First-principles data

According to r2SCAN+U+rVV10, CdCl2-type NiCl2 (R-3m) (at 600 K) has a median free path (heat carriers) of 9.6 nm, a median speed (heat carriers) of 2.9 km/s and a median lifetime (heat carriers) of 2.8 ps.